Calculated properties

According to GGA-PBE, trigonal PdPtSi [P3m1] (+4.5% shear deformation between [1-100] and [0001]) has a calculated bandgap of 0.00 eV. According to GGA-PBEsol, BaPbTi2O6 [Amm2] (+1.6% uniaxial strain along [001], other dimensions held) (remark: doubtful) has a hole eff. mass (directional harmonic avg.) of 1.275 m₀. At the DFT-LDA level, rhombohedral ordered AlP0.5Sb0.375As0.125 [R3m] (biaxial ε_∥ = -4.5%, (0001) plane) shows a calculated bandgap of 0.00 eV. According to GGA-PBE, rhombohedral Hf3Si3N8 [R-3m] has a unit-cell edge length a of 6.025 angstrom, a lattice parameter c of 14.67 angstrom, a density ρ of 7.905 g/cm^3 and an avg. NN distance r_NN of 1.902 angstrom. According to optB88-vdW, cubic ordered Sc3Mg0.5Cd0.5C [Fm-3m] (biaxial ε_∥ = +3%, (001) plane) has an electronic density of states near the Fermi level (within about 0.2 eV) of 1.160 states/eV per atom. At the r2SCAN meta-GGA level, trigonal Mg2GeO4 [P-3m1] (+1.6% uniaxial strain parallel to [11-20]) shows a strain-induced change in total energy of 1.151 meV atom⁻¹ and a stress along the uniaxial loading direction (positive for tension) of 2.274 GPa. At the rev-vdW-DF2 level, trigonal GeSn2C3 [P3m1] (under an applied pressure of 2 GPa) shows a unit-cell edge length a of 3.034 angstrom, a lattice parameter c of 11.22 angstrom, a density ρ of 6.424 g/cm^3, an avg. NN distance r_NN of 1.978 angstrom, a minimum first-shell coordination distance d_min of C of 1.448 angstrom and a largest C–ligand distance in the first coordination shell of 1.833 angstrom. At the PET-OMat-S (machine-learned potential) level, tetragonal HfBa2Te4 [I4/mmm] shows a C44 of 11.35 GPa.